First-principles data

- wurtzite-phase Al<sub>0.86</sub>B<sub>0.14</sub>N (0001) layer between two grounded N-terminated NbN (111) contacts, single-domain film of 8 cation layers, zigzag-chain ordering of the minority cation, NaCl-type NbN coherently strained to the film: TASK on r2SCAN+rVV10 geometries (remark: the same calculation in HSE06 missed its lab check; an electrode reconstructed; an interface reacted) electron barrier (interface that the polarization points away from) 4.22 eV, electron barrier (interface that the polarization points toward) 3.30 eV, hole barrier (interface that the polarization points away from) 1.46 eV, hole barrier (interface that the polarization points toward) 2.39 eV
- gas-phase dissociative electron attachment e⁻ + MoCl4(thf)2 → MoCl3(thf)2⁻ + Cl, thf: tetrahydrofuran: B2GP-PLYP-D3(BJ)//ωB97X-D3(BJ) (remark: not checked against measurements) thermochemical threshold energy at 0 K 1.69 eV
- monoclinic HfO2 (space group P21/c), Si on Hf's site next to interstitial Cu, charge +2, spin 1/2, about C1 symmetry, nucleus: O with 1 Si at 1.80 Å, 1 Cu at 1.96 Å and 2 Hf at 2.26 to 2.31 Å, 1.96 Å from the atom with the most spin: HSE06 hybrid DFT principal ¹⁷O hyperfine value (smallest in size) -26.6 MHz, principal ¹⁷O hyperfine value (middle in size) -26.9 MHz, principal ¹⁷O hyperfine value (largest in size) -72.4 MHz, core-polarization part of the isotropic ¹⁷O hyperfine coupling 11.8 MHz
- AlN(0001), with three F for every four top Al atoms, surface Al atom (bonded to F and 3 N; 1.7 Å below the adsorbate-free surface's top heavy atom; one of 3 alike) beside intact adsorbed AlMe3, coverage 1.00 per nm²: PBEsol ΔSCF on r2SCAN+rVV10 geometries (remark: its lab check passed, but had no case like this; the slab has an unscreened polarization field; the slab's own field lowers the top's lines by roughly 0.55 eV against the substrate's; a bond of the surface opens) core-level Al 2p3/2 binding-energy shift (relative to the substrate's own line) -0.31 eV